[r2SCAN] CdZn2Se3 (space group Imm2), at 2 GPa: εs = 9
[r2SCAN+rVV10] monoclinic Ni2GeO6 (space group C2/m): E_f = -1.2 eV/atom
[optB88-vdW] orthorhombic distrontium cuprate (space group Immm): DOS within ~0.2 eV of EF = 0.120 states/eV per atom
[r2SCAN+rVV10] trigonal TiPt2Se4Te2 (space group P-3m1), +2% [11-20] uniaxial strain, lateral dimensions fixed: calculated electronic band gap = 0.0 eV